Simulation summary

zinc-blende GaSb [F-43m]
functional: PBEsol
mean atomic volume: 29 Å³/atom

cubic Cu3Sb (copper(I) antimonide) [Fm-3m, No. 225]
functional: MS2
mean atomic volume: 14 Å³/atom

wurtzite aluminum monophosphide [P6_3mc, No. 186]
functional: CHGNet 0.3.0 (machine-learned potential)
mean atomic volume: 21 Å³/atom

SrCaGa8 [Cmmm]
functional: PBE
mean atomic volume: 22 Å³/atom